Simulation summary

compound  symmetry  theory  shear modulus [GPa]  Young's modulus [GPa]
W₂Ti₂NaN₅  R3̄m  r2SCAN  156  385
β-TaLi₃O₄  -  r2SCAN  65  161
KSc3Te4  P-3m1  r2SCAN+rVV10  26  66
Zr₁₈Sc₉K₈O₁₈N₁₈  P3m1  r2SCAN  91  226